First-principles data

DFT-r2SCAN run on zircon-type titanium orthosilicate finished: density = 4.00 g/cm³, energy above competing phases = 120 meV/atom, cohesive energy = 6.51 eV/atom